Simulation summary

gaseous RuO2I, name: iododioxoruthenium by ωB97M-V//ωB97X-D3(BJ) -> Ru 4d character of the excess-electron orbital in the relaxed anion 61 %, I 5p character of the excess-electron orbital in the relaxed anion 23 %, O 2p character of the excess-electron orbital in the relaxed anion 14 %, excess-electron orbital RMS radius (optimised anion) 1.7 Å
intermediate in the gas-phase exchange of ligands between CuI and AlH3 to give CuH and AlH2I, 2S+1 = 1, both reactant-side and product-side bonds present by r²SCAN-D4//ωB97X-D3(BJ) (remark: not checked against measurements) -> enthalpy relative to the separated reactants at 298 K -180.5 kJ/mol
the gas-phase reaction Zr(nPr)(OMe)3 → Zr(OMe)3 + nPr by ωB97M(2)//PBE0-D3(BJ) (remark: not checked against measurements) -> bond dissociation enthalpy, ΔH_298 278.1 kJ/mol
reaction MoCp(CO)2* → Mo(CO)2* + (Cp)* on Mo(111) by harmonic transition-state theory on r²SCAN+rVV10//rev-vdW-DF2 (remark: the same calculation in rev-vdW-DF2 missed its lab check on barriers; DFT didn't follow the whole path) -> log10(k1/s⁻¹), forward step, T = 200 °C -2.4, log10(k1/s⁻¹), forward step, T = 300 °C 0.4, log10(k1/s⁻¹), forward step, T = 400 °C 2.5, log10 of the backward rate constant in site⁻¹ s⁻¹ at 300 °C and unit coverages 0.5
B-doped tetragonal (P42/nmc) Hf0.5Zr0.5O2 with B on 12.5% of cation sites and compensating vacancies on 3.12% of O sites, no applied stress, one SQS realization with cell contents Hf14Zr14B4O62 by r²SCAN+rVV10 (remark: the tetragonal cell is distorted, and is tetragonal only on average; the cell is held, and may deform if free) -> effective infrared-active mode frequency 277 cm-1
α-cristobalite SiO2(101) with 4.9 single silanols per nm², Hf atom (in C12H30HfN3; bonded to 3 N, and to 2 O of the surface) of the adsorbed product of the step O-H* + Hf(NEt2)4 → O-Hf(NEt2)3* + HNEt2, coverage 0.61 per nm² by r²SCAN on r²SCAN+rVV10 geometries (remark: the product may have lower forms) -> net Bader charge of the hafnium atom in the ground state 2.43 e, Bader charge of Hf with the core hole (hole charge included) 2.46 e, adsorbate's uptake of Bader electrons in response to core ionisation (overstates the charge transfer) 0.20
the reaction RuCp2* + H* → Ru(Cp)* + CpH* on Ru(0001) by RPBE//rev-vdW-DF2 (remark: the path may rise further; only an estimate, as no saddle converged) -> activation energy relative to the separately adsorbed reactants 0.69 eV
cubic NiAl [Pm-3m], uniaxial tension along [111] superimposed on a constant hydrostatic tensile stress of 2 GPa, other stress components relaxed, stress and strain relative to the hydrostatic state by r2SCAN (remark: past the first instability in r2SCAN) -> transverse strain along [1-10] at 12.5% tensile strain -2.3 %, transverse strain along [1-10] at 15% tensile strain -2.8 %, transverse strain along [1-10] at 17.5% tensile strain -3.3 %, transverse strain along [1-10] at 20% tensile strain -3.8 %, transverse strain along [1-10] at 22.5% tensile strain -4.2 %, transverse strain along [1-10] at 25% tensile strain -4.7 %
a free-standing (101) film of 8 cation layers cut from polar orthorhombic (Pca21) Hf0.5Zr0.5O2, polar axis c, Hf and Zr in alternate planes, with 2 H2O taken up on each face per 37 Å² cell by one-shot HSE06 on r²SCAN+rVV10 orbitals and geometries (remark: not checked against measurements; it may have no barrier to the lower form; sensitive to the arrangement of H; only metastable; the k-mesh can miss a band edge) -> electron affinity (EA) based on the bulk conduction band edge, on the face with positive polarisation charge -0.07 eV, E_vac − E_CBM(bulk) at the negative polar face 2.92 eV
Hf0.5Zr0.5O2, polar orthorhombic Pca21 structure, O sublattice 1.56% vacant with no charge compensation, no applied stress, one SQS realization with cell contents Hf16Zr16O63 by r²SCAN+rVV10 (remark: not checked against measurements) -> BH 216 GPa, isotropic aggregate shear modulus, (GV + GR)/2 114 GPa
GaAs [F-43m], S on As's site at the extrinsic stacking fault on (111), charge +1, relative to its site in the bulk on the polar fault's lower-energy side by PBEsol on rescaled r²SCAN geometries (VASP) (remark: not checked against measurements; uncertain by about 0.005 eV from the potential step across the fault) -> E_seg (cubic stacking, 1.2 Å from the fault midplane toward the cation face) -0.001 eV, segregation energy E_seg (negative if favourable) in locally hexagonal stacking, 2.0 Å from the fault centre on the anion-face side -0.021 eV, E_seg (hexagonal stacking, 4.5 Å from the fault midplane toward the cation face) -0.021 eV
B2O3 model cluster B(OH)2-OB(OH)2 at the second transition state of its boron–oxygen bond scission by H3PO4 in aqueous medium, 3 further explicit waters, etchant at 1 mol/L, associative path; at this point: H transfer by B3LYP-D4/C-PCM -> B-O bond distance (bond to the leaving group) 1.565 Å, imaginary frequency magnitude 572 cm-1
amorphous Ga2O3, Ga atom (bonded to 4 O; 3.27 Å from the defect) at interstitial H (charge -1; as a hydroxyl; nearest metals Ga at 2.3 Å, Ga at 2.5 Å, Ga at 2.6 Å, Ga at 2.9 Å and Ga at 3.2 Å) by r2SCAN (remark: such values missed their lab check; a learned potential made the glass; metals trap two of the electrons, and in HSE06 such forms are almost never as stable as charge +1; includes a lasting rearrangement of the glass) -> C_Q (e²qQ/h) of ⁷¹Ga 21.7 MHz, EFG asymmetry parameter η 0.50
scission of surface-bound P(CH3)2 into surface-bound PCH3 and CH3 on Cu(111) by RPBE//rev-vdW-DF2 -> activation energy (Ea) relative to the adsorbed reactant state 1.41 eV
polar orthorhombic ZrO2 (space group 29) with cation-site Mg at 3.12% and compensating O vacancies on 1.56% of the O sublattice, (001) epitaxial film, biaxial strain of -1%, alloy modelled by one Zr31MgO63 SQS, spatially uniform switching by oxygen transit through the metal planes, via Pbcm by PBEsol (remark: the same calculation in r2SCAN+rVV10 missed its lab check; real films switch at far lower fields) -> intrinsic switching field from the maximum slope of the energy path, forward 14.4 MV/cm, intrinsic Ec from the steepest slope of the path (backward) 14.4 MV/cm
one-layer-thick CuInP2S6 sheet with a CuInP2S6-type crystal structure, +1% equibiaxial strain, geometry optimization from a polar initial guess, dipole moment upward by LDA (remark: not checked against measurements) -> Ev vs. top-surface vacuum level -6.054 eV, conduction band edge Ec relative to the vacuum level on the upper side -4.361 eV
free-standing 2H-MoSe2 monolayer with an adsorbed Ni atom by rev-vdW-DF2 (remark: such values missed their lab check) -> charge-state transition level (+1/0) referenced to the VBM -0.25 eV, charge-state transition level (+1/0) under the CBM 1.74 eV, defect level ε(+1/0) with respect to the vacuum level -5.78 eV
zinc-blende GeSi [F-43m], Fe on Ge's site, ordered model, charge -1, 1 unpaired electron, no free-carrier scattering, 1e20 defects/cm³ by PBEsol (partly with r²SCAN force constants) + T-matrix and Boltzmann transport (remark: the same calculation in r2SCAN missed its lab check on dopants that give free carriers; leaves out scattering by the defect's spin or reorientation; rough, as its electronic state depends on the k-points; the real, disordered material conducts heat much less well) -> lattice thermal conductivity κL at 300 K in the mass-only approximation for defect scattering 101 W/(m·K), κL (300 K, defect IFC perturbation only) 31.5 W/(m·K)
(2×1)-reconstructed Si(100) surface with each dimer atom capped by one F, Hf atom (bonded to 4 Cl, and to F of the surface) of intact adsorbed HfCl4, at a coverage of 0.85/nm² by HSE06 ΔSCF on r²SCAN+rVV10 geometries (remark: not checked against measurements; at best metastable, as a reacted form is lower; less sure, as electrons probably drifted into a level that the hole pulls down; less sure for a transition metal in a compound) -> Hf 4f7/2 XPS peak shift in binding energy, referenced to Hf with 4 bonded Cl neighbours in HfCl4 vapour -0.89 eV
monoclinic HfO2 [P2_1/c], Si incorporated on the Hf sublattice adjacent to Si incorporated on the Hf sublattice, charge state 0 by r2SCAN (remark: such values missed their lab check, which had only other elements) -> Hf 4f binding energy shift relative to defect-free bulk in the initial-state approximation (single atom 2.7 Å from the defect centre) 0.46 eV
amorphous InGaZnO4 (cooled at 3 K/ps), In atom (neighbours O at 2.16, 2.19, 2.20, 2.21 and 2.24 Å; H at 1.89 Å; nearest metal Ga at 3.09 Å; 1.89 Å from the defect) at interstitial H (charge -1; as H on metal; nearest metals In at 1.9 Å, In at 2.0 Å, Ga at 2.7 Å, Ga at 2.8 Å and Zn at 3.0 Å) by HSE06 ΔSCF on r²SCAN geometries (remark: not checked against measurements; a learned potential made the glass; usually not the lowest form at this charge; without the cell's charged background, about 0.2 eV higher per unit of positive charge) -> In 3d core-level shift (CLS) from the mean In binding energy in the pristine film -0.25 eV
polar orthorhombic (Pca21) HfO2 with Gd on 3.12% of the cation sites and F on 1.56% of the anion sites, stress-free, one quasi-random Hf31GdO63F cell, uniform polarization reversal with the polar and spacer layers swapping roles by r²SCAN+rVV10 -> mean anion displacement relative to the cations 0.569 Å, effective charge of an anion over its travel -1.93 e
the reaction CH3CH2CH2CH* → CH3CH2CH2C* + H* on Ir(111) by rev-vdW-DF2 (remark: the saddle is mainly another motion than the bond's breaking) -> C-H bond length in the transition state (breaking bond) 1.13 Å, magnitude of the TS imaginary frequency with the slab atoms held fixed 38 cm-1, net adsorbate charge at the transition state from Bader analysis -0.15 e, ΔZPE‡ (forward) 0.00 eV
tetragonal Al3Ti [I4/mmm], Cu incorporated on the Al sublattice, Al site (2b) in the TiAl3-type structure by LAK + defect scattering theory (remark: not checked against measurements) -> Δρ0,avg/c in the dilute limit 8.15 μΩ cm per at.%